Computed values

1. hydroxylated HfO₂ (monoclinic) (-111), 2.3 terminal + 2.3 bridging OH/nm^2, reaction Cr(CO)6 → Cr(CO)5* + CO (neutral ligand's displacement), 1.31 nm² cell: rev-vdW-DF2//r²SCAN+rVV10 (remark: not checked against measurements) energy of reaction between isolated reactants and isolated products 0.42 eV, reaction energy ΔE, separated reactants → adsorbed products (before desorption) -0.13 eV, ΔE_des of the gaseous product 0.55 eV
2. amorphous In-Ga-Zn-O (In:Ga:Zn = 2:1:3), O atom (neighbours Zn at 2.00 Å (which has 4 O), Zn at 2.02 Å (4 O), Zn at 2.07 Å (4 O), In at 2.12 Å (4 O); 2.32 Å from the defect) at an O vacancy (charge +2; the missing O was bonded to 2 In and 1 Zn; nearest metals Zn at 2.1 Å, In at 2.4 Å, In at 2.8 Å, Zn at 3.1 Å and Zn at 3.1 Å), 1 eV broadening, energy scale calibrated to ZnO's measured peak: r²SCAN with a full core hole (remark: such values missed their lab check; a learned potential made the glass; includes a lasting rearrangement of the glass) leading-edge position of the O K-edge XAS at σ_abs = 0.25 Mb 531.93 eV, center of gravity of the O K-edge absorption from 528 to 548 eV 538.09 eV, O K-edge XAS peak position (1st of 2 peaks) 535.1 eV, absorption peak position E_peak at the O K edge (peak 2 of 2) 537.3 eV